Calculated properties

At the RPBE//r2SCAN+rVV10 level, the etch step (*Si)3Si• + PF5(g) → (*Si)3SiF + PF4(g) (the dangling bond taking F from PF5) on Si(111), with one F on each top Si atom (1.15 nm² cell) (remark: r2SCAN+rVV10 missed its lab check on barriers; a structure isn't fully relaxed; semilocal DFT tends to lower or remove radicals' barriers) shows an apparent activation barrier relative to the separated reactants of 1.32 eV.
At the rev-vdW-DF2 level, the reaction Cu(hfac)(cod)* → Cu(CF3C(O)CC(CF3)O)(cod)* + H* on Al/Cu-terminated θ-CuAl2(101) (cod: 1,5-cyclooctadiene, hfac: hexafluoroacetylacetonate) (remark: the surface itself rearranges; the barrier may be too low, as DFT didn't follow the whole path; a much lower path may exist; it probably has a faster way to split) shows a TS C···H distance (bond cleavage) of 1.57 angstrom, a ν_imag of the transition state (magnitude, slab frozen) of 957 1/cm, a net adsorbate charge at the transition state from Bader analysis of -1.91 e and a change in forward activation energy on including zero-point energy of -0.20 eV.
According to RPBE+D4, substitutional Mo at a Si site of the coincidence interface joining Si-terminated CoSi₂(111) to two graphene layers (one solute per 1.10 nm² of interface, 3:7 surface-cell match, rotation angle 10.9°, graphene under 0.1% and 0.1% in-plane strain) (remark: the same calculation in r2SCAN missed its lab check; an idealized interface, with no sites tried inside the graphene) has a change in ideal work of separation per segregant atom, Rice-Wang thermodynamic model, segregant on the CoSi₂ fracture surface (negative if embrittling) of 0.06 eV.
According to r2SCAN, Si diffusion along the Σ11 (332)[1-10] symmetric tilt grain boundary in bcc Mo (remark: this method missed its lab check) has an E_seg relative to the most stable bulk Mo site (negative = bound) of -0.68 eV.
According to PBEsol (partly with r2SCAN force constants) + T-matrix and Boltzmann transport, As_O in corundum (Al₂O₃) (defect conc. 1E20/cm³, zero charge, 1 unpaired e⁻, directional avg.) (remark: the same calculation in r2SCAN missed its lab check; leaves out scattering by the defect's spin or reorientation) has a lattice thermal conductivity κL at 300 K in the mass-only approximation for defect scattering of 30.5 W/m-K and a κ_lat at 300 K with the defect modeled as a pure force-constant perturbation of 25.8 W/m-K.
At the harmonic transition-state theory on rev-vdW-DF2 level, the reaction Ni(CH2CHCH2)(Cp)* → Ni(CH2CHCH)(Cp)* + H* on Al/Ni-terminated NiAl(110) precovered with 12.8 Al per nm² (simulation cell of 0.94 nm² in the surface plane) (remark: this method missed its lab check on clean surfaces' barriers; the surface itself rearranges; may be too fast, as any rise to the separated fragments isn't counted) shows a log10 of the rate constant of the forward reaction in s⁻¹ at 200 °C of 4.1, a log10 of the rate constant of the forward reaction in s⁻¹ at 300 °C of 5.7, a log10 of the rate constant of the forward reaction in s⁻¹ at 400 °C of 6.7 and a log10 of the reactive sticking coefficient at 300 °C of 0.0.
At the ωB97M-V//ωB97X-D3(BJ) level, the gas-phase dissociative electron attachment e⁻ + CrCp(OH) → CrCp + OH⁻ (remark: not checked against measurements) shows a thermochemical onset at 0 K of 2.73 eV.
At the r2SCAN on r2SCAN+rVV10 geometries level, a C atom (in C4H11N2Sb; bonded to 2 H and N) of the adsorbed product of the step O-Sb(NMe2)2* + H → O-Sb(NMe2)(NMeCH2)* + H2 (earlier: Sb(NMe2)3 binds at O-H and loses NMe2 as HNMe2) on α-cristobalite SiO₂(101) with 4.9 Q³ silanols/nm² (coverage 0.61 × 10¹⁴ cm⁻²) (remark: the product may have lower forms; less sure, as electrons probably drifted into a level that the hole pulls down) shows a C Bader charge (core-hole state, incl. hole charge) of -0.63 e, a local spin magnetic moment on C in the core-hole state of 0.28 Bohr magnetons and a Bader electrons gained by the adsorbate upon core-hole creation (overestimates the charge transfer) of 0.11.
According to HSE06-D3(BJ) on r2SCAN+rVV10 geometries, a bilayer of PtSSe (Se-Pt-S from the bottom) on HfS₂ in AbC BaC stacking (stacking notation starts at the bottom, capitals mark anions, common in-plane lattice imposed on the layers) (remark: not checked against measurements) has an electrostatic potential step Δφ across the slab (vacuum above minus below) of -878.4 mV.
At the optB88-vdW//rev-vdW-DF2 level, CH₃CH₂I* dissociation to C₂H₅* + I* on CH₂CHCH₂/Rh(111) with 3.0 CH₂CHCH₂ species/nm² (simulation cell of 1.01 nm² in the surface plane) (remark: the same calculation in rev-vdW-DF2 missed its lab check on clean surfaces' barriers; any barrier to entering the layer is left out) shows a TS energy vs. gas-phase reactant of -0.52 eV.
According to r2SCAN, an In atom (bonded to 6 O at 2.15 to 2.41 Å) in amorphous indium-gallium oxide (2:1 In:Ga) (defect-free, melt-quenched sample 8) (remark: such values missed their lab check, which had only other elements; a learned potential made the glass) has a C_Q (e²qQ/h) of ¹¹⁵In of -146 MHz and a quadrupolar asymmetry parameter ηQ of 0.65.
According to PBEsol, a single Ag atom adsorbed on W(110) at a biaxial strain of −1.5% (remark: the same calculation in r2SCAN+rVV10 missed its lab check on metal adatoms) has a ΔE_ads from the free atom (negative = exothermic) of -3.092 eV.
At the PBE0-D3(BJ) on r2SCAN+rVV10 geometries level, one He atom in amorphous As2Se3 (at one cell's bottleneck, centred 2.47 Å from the nearest atom of the undisturbed glass, closest contact He to As 2.77 Å) (remark: not checked against measurements; a learned potential made the glass) shows a percolation barrier for permeation through the glass, measured from the free gas of 0.26 eV and an overall diffusion barrier along the optimal minimum-energy path (MEP) through the glass, referenced to the lowest-energy site of 0.28 eV.
According to r2SCAN, S bound to the Ta vacancy in Si₂Ta (P6₂22) (S coordinated by 5 Si and 1 Ta, vacancy formation energy included, S from H₂S releasing H₂, removed Ta referenced to elemental Ta) (remark: not checked against measurements) has an energy of solution ΔE_sol (ZPE not included) of 4.99 eV and a heat of solution with zero-point correction of 4.91 eV.
At the r2SCAN level, an O atom (bonded to 2 In and 2 Zn; 2.81 Å from the defect) at an O vacancy with one H 3.9 Å away (charge -1; as H on metal; the missing O was bonded to 1 In and 3 Zn; the metals nearest to the vacant site are In at 1.7 Å, Zn at 1.8 Å, In at 2.4 Å, In at 2.5 Å and Zn at 3.2 Å) in amorphous In-Zn oxide (In:Zn = 1:2) (remark: not checked against measurements; a learned potential made the glass; it may ionize in a larger cell; metals trap two of the electrons, and in HSE06 such forms are almost never as stable as charge +1; includes a lasting rearrangement of the glass; without the cell's charged background, about 0.2 eV higher per unit of positive charge; with the core hole its sign may differ) shows an initial-state ΔBE(O 1s) vs. the O mean in the defect-free film of 0.11 eV and an initial-state O 1s core-level binding energy shift relative to the same atom in the defect-free structure of 0.06 eV.
At the r2SCAN level, Si migration by the vacancy mechanism in RhAl (Pm-3m) (on Al's site, paired with a vacancy of Al) (remark: not checked against measurements) shows a solute–vacancy binding enthalpy at 0 K (positive when the pair is bound) of 0.33 eV.